ωB97M-V/SMD//B3LYP-D4 predicts that the intermediate in the aqueous oxidation of the Si-Sb bond of Si(OH)3-SbH2 (a cluster model of antimony-doped silicon) by HO2⁻ (3 further explicit waters, etchant at 1 mol/L, multistep oxidation; at this point: adduct) has a Si-Sb Wiberg bond order (bond to the leaving group) of 0.78, an intrinsic atomic orbital charge on the central Si of 1.56 e and an intrinsic atomic orbital charge on the leaving Sb of -0.01 e. ωB97M-V/SMD//B3LYP-D4 predicts that the first intermediate in the aqueous cleavage of the Si-Sb bond of SiH2(OH)-SbH2 (a cluster model of antimony-doped silicon) by acid hydrolysis with H3O⁺ (3 further explicit waters, etchant at 1 mol/L, associative path; at this point: with the bond whole) has a Si-Sb Wiberg bond order (bond to the leaving group) of 0.83, an intrinsic atomic orbital charge on the central Si of 0.99 e and an intrinsic atomic orbital charge on the leaving Sb of 0.78 e.